Sr3CoIrO6 [R-3c], +1.5% biaxial strain parallel to (0001); PBEsol; magnetic moment per atom: 0.36 μ_B/atom
Tl2Y2S3O [Pm], +2% biaxial strain parallel to (001); r2SCAN+rVV10; theoretical Eg: 1.63 eV
GeSi5 [Imm2]; PET-OMat-S (machine-learned potential); cell volume per atom: 20.9 Å³ per atom
NiCu2Al3 [Fmm2], in the IrCu2Al3 lattice; PBEsol; density of states within about 0.2 eV of the Fermi energy: 0.431 states/eV per atom